First-principles data

crystal, space group, system, method, remark, result
ScSbSTe2, -, sheet, HSEsol, "doubtful: the step to a band edge, which was taken from another method's bands, may not hold here", CBM depth below vacuum 4.57 eV
Rb2PtCl4, P4/mmm, -, GGA-PBE, -, VRH shear modulus G 6.44 GPa; Hill-averaged Young's modulus 16.12 GPa; second-order elastic constant C11 21.37 GPa; second-order elastic constant C12 4.03 GPa; second-order elastic constant C13 6.56 GPa
orthorhombic Mo3WS2Te6, Imm2, -0.75% uniaxial deformation along [100], rev-vdW-DF2, -, volume per atom 23.5 Å3/atom
tetragonal IrCo2Si6, I4/mmm, -, SevenNet-0 (machine-learned potential), -, formation energy per atom -0.47 eV/atom